Computed values

rhombohedral CaRaSe2 in R-3m / SOGGA / bulk modulus B 44 GPa
tetragonal Au2InPd in I4/mmm / PBEsol / bulk modulus B 152 GPa
tetragonal BiTe4Tl3 in I4/mmm / PET-OMat-S (machine-learned potential) / bulk modulus B 29 GPa
cubic N2PRb in Fd-3m / PET-MAD-S 1.6 (machine-learned potential) / bulk modulus B 184 GPa
Ge2Bi2Te3Se3 in Cm / rVV10 / bulk modulus B 26 GPa
BiSb3Nb4O16 in P1 / PBEsol (remark: doubtful: the cell isn't fully relaxed) / bulk modulus B 73 GPa
trigonal Bi2CaLi2Sr in P-3m1 / PBEsol / bulk modulus B 34 GPa
trigonal Ag2MgNi3 in P-3m1 / HSE06 / bulk modulus B 121 GPa
tetragonal MgMoZr2 in P4/mmm / PBEsol / bulk modulus B 92 GPa
tetragonal ordered BeSe0.75S0.25 in I4mm / rVV10 / bulk modulus B 31 GPa
K3CuAg2C6 in C2/m / PBEsol (remark: doubtful: it relaxed to a cell whose proportions differ from the given one's by over 8%) / bulk modulus B 34 GPa
HfZrRh6 in P4/mmm / PET-OMat-S (machine-learned potential) / bulk modulus B 217 GPa